Simulation summary

ωB97M-V/SMD//B3LYP-D4 with no outer waters run on aqueous [RuO2F2(H2O)] complex, trigonal bipyramidal, triplet finished: intrinsic atomic orbital charge on Ru = 1.90 e, mean intrinsic atomic orbital charge per F ligand = -0.59 e, mean intrinsic atomic orbital charge per oxo ligand = -0.47 e, intrinsic atomic orbital charge on the water ligand = 0.22 e, intrinsic atomic orbital charge on the most positive H = 0.458 e, spin population on Ru = 0.95
ωB97M-V/SMD//B3LYP-D4 with no outer waters run on aqueous species RuO2(H2O)4²⁺, octahedral, triplet finished: intrinsic atomic orbital charge on Ru = 1.76 e, mean intrinsic atomic orbital charge per water ligand = 0.23 e, mean intrinsic atomic orbital charge per oxo ligand = -0.34 e, intrinsic atomic orbital charge on the most positive H = 0.463 e, spin population on Ru = 0.74
ωB97M-V/SMD//B3LYP-D4 with no outer waters run on aqueous species Ru(C2H7O7P2)(H2O)5²⁺, octahedral, doublet, ligand bound by 1 phosphoryl O, protonated at alcohol O and phosphoryl O ×3; ligand, in any protonation state: 1-hydroxyethane-1,1-diphosphonate finished: intrinsic atomic orbital charge on Ru = 1.42 e, intrinsic atomic orbital charge on the 1-hydroxyethane-1,1-diphosphonate ligand = -0.37 e, mean intrinsic atomic orbital charge per water ligand = 0.19 e, intrinsic atomic orbital charge on the most positive H = 0.453 e, spin population on Ru = 0.92
ωB97M-V/SMD//B3LYP-D4 with no outer waters run on aqueous [RuF3(OH)(H2O)2]⁻ ion, octahedral, doublet finished: intrinsic atomic orbital charge on Ru = 1.44 e, mean intrinsic atomic orbital charge per F ligand = -0.73 e, intrinsic atomic orbital charge on the hydroxide ligand = -0.59 e, mean intrinsic atomic orbital charge per water ligand = 0.18 e, intrinsic atomic orbital charge on the most positive H = 0.435 e, spin population on Ru = 0.88
ωB97M-V/SMD//B3LYP-D4 with no outer waters run on aqueous [Ru(OH)5(H2O)]⁻ ion, octahedral, triplet finished: intrinsic atomic orbital charge on Ru = 1.66 e, mean intrinsic atomic orbital charge per hydroxide ligand = -0.56 e, intrinsic atomic orbital charge on the water ligand = 0.15 e, intrinsic atomic orbital charge on the most positive H = 0.434 e, spin population on Ru = 1.64
ωB97M-V/SMD//B3LYP-D4 with no outer waters run on aqueous species Ru(C3H6NO2)(H2O)4²⁺, octahedral, doublet, ligand bound by 1 amine N and 1 carboxyl O; ligand, in any protonation state: L-alaninate finished: intrinsic atomic orbital charge on Ru = 1.35 e, intrinsic atomic orbital charge on the L-alaninate ligand = -0.25 e, mean intrinsic atomic orbital charge per water ligand = 0.22 e, intrinsic atomic orbital charge on the most positive H = 0.455 e, spin population on Ru = 0.91
ωB97M-V/SMD//B3LYP-D4 with no outer waters run on aqueous species RuBr(H2O)5²⁺, octahedral, doublet finished: intrinsic atomic orbital charge on Ru = 1.30 e, intrinsic atomic orbital charge on the Br ligand = -0.47 e, mean intrinsic atomic orbital charge per water ligand = 0.23 e, intrinsic atomic orbital charge on the most positive H = 0.456 e, spin population on Ru = 0.91
ωB97M-V/SMD//B3LYP-D4 with no outer waters run on aqueous [RuO2F2(OH)]⁻, trigonal bipyramidal, triplet finished: intrinsic atomic orbital charge on Ru = 1.90 e, mean intrinsic atomic orbital charge per F ligand = -0.67 e, mean intrinsic atomic orbital charge per oxo ligand = -0.58 e, intrinsic atomic orbital charge on the hydroxide ligand = -0.40 e, intrinsic atomic orbital charge on the most positive H = 0.411 e, spin population on Ru = 1.05
ωB97M-V/SMD//B3LYP-D4 with no outer waters run on aqueous [Ru(H2NSO3)(H2O)5]²⁺, octahedral, doublet, ligand bound by 1 amide N; ligand, in any protonation state: sulfamate finished: intrinsic atomic orbital charge on Ru = 1.39 e, intrinsic atomic orbital charge on the H2NSO3 ligand = -0.55 e, mean intrinsic atomic orbital charge per water ligand = 0.23 e, intrinsic atomic orbital charge on the most positive H = 0.459 e, spin population on Ru = 0.92
ωB97M-V/SMD//B3LYP-D4 with no outer waters run on [Ru(C3H2O4)(H2O)4]⁺ in aqueous solution, octahedral, doublet, ligand bound by 2 carboxyl O; ligand, in any protonation state: malonate finished: intrinsic atomic orbital charge on Ru = 1.39 e, intrinsic atomic orbital charge on the malonate ligand = -1.29 e, mean intrinsic atomic orbital charge per water ligand = 0.22 e, intrinsic atomic orbital charge on the most positive H = 0.453 e, spin population on Ru = 0.92
ωB97M-V/SMD//B3LYP-D4 with no outer waters run on aqueous species Ru(C3H4N2)(OH)(H2O)4²⁺, octahedral, doublet, ligand bound by 1 ring N, protonated at ring N; ligand, in any protonation state: pyrazole finished: intrinsic atomic orbital charge on Ru = 1.31 e, intrinsic atomic orbital charge on the pyrazole ligand = 0.34 e, mean intrinsic atomic orbital charge per water ligand = 0.20 e, intrinsic atomic orbital charge on the hydroxide ligand = -0.45 e, intrinsic atomic orbital charge on the most positive H = 0.447 e, spin population on Ru = 0.84
ωB97M-V/SMD//B3LYP-D4 with no outer waters run on aqueous [Ru(HO2)2(OH)(H2O)3] complex, octahedral, doublet, ligand bound by 2 O, protonated at O ×2; ligand, in any protonation state: peroxide finished: intrinsic atomic orbital charge on Ru = 1.28 e, mean intrinsic atomic orbital charge per HO2 ligand = -0.58 e, mean intrinsic atomic orbital charge per water ligand = 0.15 e, intrinsic atomic orbital charge on the hydroxide ligand = -0.55 e, intrinsic atomic orbital charge on the most positive H = 0.436 e, spin population on Ru = 0.84
ωB97M-V/SMD//B3LYP-D4 with no outer waters run on [RuF4(OH)(H2O)]²⁻(aq), octahedral, doublet finished: intrinsic atomic orbital charge on Ru = 1.47 e, mean intrinsic atomic orbital charge per F ligand = -0.75 e, intrinsic atomic orbital charge on the hydroxide ligand = -0.62 e, intrinsic atomic orbital charge on the water ligand = 0.15 e, intrinsic atomic orbital charge on the most positive H = 0.431 e, spin population on Ru = 0.89
ωB97M-V/SMD//B3LYP-D4 with no outer waters run on [Ru(NH3)(OH)(H2O)4]⁺ in aqueous solution, octahedral, singlet finished: intrinsic atomic orbital charge on Ru = 0.86 e, intrinsic atomic orbital charge on the ammonia ligand = 0.25 e, mean intrinsic atomic orbital charge per water ligand = 0.15 e, intrinsic atomic orbital charge on the hydroxide ligand = -0.69 e, intrinsic atomic orbital charge on the most positive H = 0.431 e
ωB97M-V/SMD//B3LYP-D4 with no outer waters run on aqueous [Ru(OH)4(H2O)2] complex, octahedral, triplet finished: intrinsic atomic orbital charge on Ru = 1.66 e, mean intrinsic atomic orbital charge per hydroxide ligand = -0.50 e, mean intrinsic atomic orbital charge per water ligand = 0.17 e, intrinsic atomic orbital charge on the most positive H = 0.441 e, spin population on Ru = 1.62
ωB97M-V/SMD//B3LYP-D4 with no outer waters run on aqueous [Ru(C6H4O2)(OH)(H2O)3] complex, octahedral, doublet, ligand bound by 2 phenolic O; ligand, in any protonation state: catecholate finished: intrinsic atomic orbital charge on Ru = 1.29 e, intrinsic atomic orbital charge on the catecholate ligand = -1.23 e, mean intrinsic atomic orbital charge per water ligand = 0.16 e, intrinsic atomic orbital charge on the hydroxide ligand = -0.54 e, intrinsic atomic orbital charge on the most positive H = 0.440 e, spin population on Ru = 0.84